Calculated properties

crystal, case, theory, remark, result
clean platinum (111) surface, "reaction Ru(acac)2(CO)2 → C12H13O6Ru* + H* (by C-H scission; Ru(acac)2(CO)2 = bis(acetylacetonato)dicarbonylruthenium), 1.67 nm² supercell, gas pressure 10 Pa", transition-state theory on rev-vdW-DF2//r²SCAN+rVV10, this method missed its lab check on sticking probabilities; its electronic state is in doubt, log10 γ (γ = reaction probability per collision) at 250 °C 0.0
clean molybdenum (110) surface, "reaction MoO2Cl2 → MoO2Cl* + Cl* at a full inhibitor layer of phenylphosphonic acid (bound by PhPO3H2 → PC6H6O3* + ½ H2; 2.0 per nm²), less one molecule per cell,, 1.54 nm² supercell, gas pressure 10 Pa", transition-state theory on r²SCAN+rVV10, not checked against measurements; an upper limit; with estimated vibrations, log10 γ (γ = reaction probability per collision) at 400 °C 0.0
clean tungsten (110) surface, "reaction Mo(C6H6)2 → C12H11Mo* + H* (by C-H scission) at a full inhibitor layer of butanethiol (bound by BuSH → C4H9S* + ½ H2; 6.1 per nm²), 1.48 nm² supercell, gas pressure 10 Pa", transition-state theory on optB88-vdW//r²SCAN+rVV10, "not checked against measurements; a structure isn't fully relaxed; from a constrained structure, not a true saddle; the inhibitors move aside, over an unknown barrier; with estimated vibrations", log10 γ (γ = reaction probability per collision) at 250 °C -62.4
pristine TiN(100), "reaction Mo(MeCp)(CO)2(NO) → O* + C8H7MoNO2* (Mo(MeCp)(CO)2(NO) = dicarbonyl(methylcyclopentadienyl)(nitrosyl)molybdenum) at a full inhibitor layer of aniline (bound by aniline → C6H6N* + ½ H2; 4.5 per nm²), 1.78 nm² supercell, gas pressure 10 Pa", transition-state theory on optB88-vdW//r²SCAN+rVV10, "not checked against measurements; from a constrained structure, not a true saddle; with estimated vibrations", log10 γ (γ = reaction probability per collision) at 250 °C -36.6
a-TiO2 (4.1 OH/nm²), "reaction O-H* + HfCl4 → O-HfCl3* + HCl at a full inhibitor layer of trimethoxy(propyl)silane (bound by Si(nPr)(OMe)3 + H* → SiC5H13O2* + CH4O; 2.0 per nm²), 1.46 nm² supercell, gas pressure 10 Pa", transition-state theory on rev-vdW-DF2//r²SCAN+rVV10, "not checked against measurements; from a constrained structure, not a true saddle; one patch of a glass that a learned potential made; the rate leaves out the wait in a deeper state, so may be far too fast; the top may be a constrained point on the way into the layer; with estimated vibrations", log10 γ (γ = reaction probability per collision) at 250 °C -1.9
clean ruthenium (0001) surface, "reaction C4H11O3Si* + H2O → Si(nBu)(OH)3 + OH* at a full inhibitor layer of butyltrihydroxysilane (bound by Si(nBu)(OH)3 → SiC4H11O3* + ½ H2; 5.1 per nm²), 1.57 nm² supercell, gas pressure 10 Pa", transition-state theory on r²SCAN+rVV10, this method missed its lab check on layers' densities and losses; a lower path may exist; an upper limit, log10 γ (γ = reaction probability per collision) at 250 °C -8.7
"4H-SiC(0001), with one OH on each top Si atom", "reaction Ru(PhEt)(Et-chd) → Ru(PhEt)* + Et-chd (with further changes of bonds; Ru(PhEt)(Et-chd) = (1-ethyl-1,4-cyclohexadiene)(ethylbenzene)ruthenium), 0.98 nm² cell, gas at 10 Pa", transition-state theory on r²SCAN+rVV10, "this method missed its lab check on sticking probabilities; a lower path may exist; from a constrained structure, not a true saddle; on the hexagonally stacked one of this polytype's two terraces; with estimated vibrations", log10 γ (γ = reaction probability per collision) at 250 °C -23.7
amorphous Si3N4 with 4.3 NH2 and 4.3 NH per nm², "reaction C11H19O2* + H2O → Hthd + OH* at a full inhibitor layer of 2,2,6,6-tetramethyl-3,5-heptanedione (enol) (bound by Hthd + NH2* → C11H19O2* + NH3; 1.7 per nm²), 1.16 nm² cell, gas at 10 Pa", transition-state theory on rev-vdW-DF2//r²SCAN+rVV10, r2SCAN+rVV10 missed its lab check on layers' densities and losses; its edge-sharing tetrahedra may be unusually reactive; one patch of a glass that a learned potential made; the slab has a lower form, log10 γ (γ = reaction probability per collision) at 250 °C -10.1